Calculated properties

- TiTaMo4 (Cmmm): DFT (LDA) energy of formation -0.2 eV/atom
- K2TlTaSe4 (I-42m), same cell size and shape as Rb2TlTaSe4: hybrid DFT (HSE06) theoretical band gap 3.0 eV
- SbGaF6 (R-3), same cell size and shape as SbAlF6: hybrid DFT (HSE06) (remark: without LO-TO splitting) top optical phonon 595 cm-1
- La2MnCoSi6 (Amm2), -2.25% biaxial strain in the (001) plane, other dimensions held: DFT (r2SCAN) lowest optical phonon at the zone centre (negative if imaginary) 110.5 cm⁻¹
- CaCu2SiTe4 (I-42m): DFT (LDA) mean electron mass 0.56 m_e
- BaZn3Si (R3m): r2SCAN+SOC volume 23 Å³/atom
- PbTi2SnO6 (R3m): DFT-PBEsol (remark: doubtful: the cells may differ in a second way, such as a distortion that only some of them made, so their differences needn't come from the stated change) lowest optical phonon at the zone centre (negative if imaginary) 62.67 cm⁻¹
- NbHfTaC3 (Imm2): DFT (r2SCAN) density 11.69 g/cm³, mean distance to the nearest neighbour 2.248 Å, lattice constant a 3.196 Å, lattice constant b 4.524 Å, lattice constant c 9.594 Å, mean distance from the Nb site to its 6 nearest neighbours 2.263 Å